- Si7C4Ge3 (R3), neutral Si vacancy (next to 1 C), 42-atom cell: r2SCAN maximum host-atom displacement 0.339 Å
- AlB2-type CrB$_2$, rhenium replacing chromium (Re$_\text{Cr}$), 1 in 8: r2SCAN DOS near E$_F$ (about ±0.4 eV) 0.356 states/eV per atom, spin polarization P close to the Fermi level 38.62 %, total spin magnetic moment of the cell 14.8 μ_B, largest on-site spin moment 2.106 μ_B
- MoNbCr$_2$N$_4$ (P3m1, #156): BEEF-vdW DOS near E$_F$ (about ±0.4 eV) 0.578 states/eV per atom
- Pd$_{12}$Zr$_3$Sc (P4/mmm, #123), indium replacing palladium (In$_\text{Pd}$) (site 4 of 5), 1 in 24: PET-OMat-S (machine-learned potential) substitution energy E$_{sub}$ 1.22 eV
- CuSmSi (P6$_3$/mmc, #194): TM (remark: doubtful: it includes the strain energy of another functional's geometry) formation enthalpy -0.53 eV per atom
- InLaO (100) (P4/nmm, #129), 8.1 Å film: GAM electron work function 2.88 eV
- Sn$_2$Ta (010) (Fddd, #70), 7.3 Å film: PBEsol surface energy per unit area 1.44 J m-2
- orthorhombic SnSrO$_3$ (Pnma, #62), indium replacing strontium (In$_\text{Sr}$), 1 in 8: HSE06 computed width of the largest electronic gap close to E$_F$ 2.917 eV, computed E$_{LUMO}$ − E$_{HOMO}$ 0.000 eV; vs lab value: undoped SnSrO3 (perovskite, Pnma): optical gap = 4.06 eV